Simulation summary

Crystal & Symmetry & System & Theory & Calculated gap between filled and empty levels [eV] \\
\hline
Sn7Si5 & Pm & Ga-on-Si substitution (site 4 of 5), 1 out of 10 & PBEsol+D3(BJ) & 0.000 \\